At the r2SCAN level, Rb2BaAu4 [Immm] (face: (0 0 1), rich: Au) shows a (001) surface energy for the lowest-energy termination under the most Au-rich conditions of 0.11 J/m^2 and an electron work function of the energetically most favourable (001) termination at the gold-rich extreme of 1.58 eV.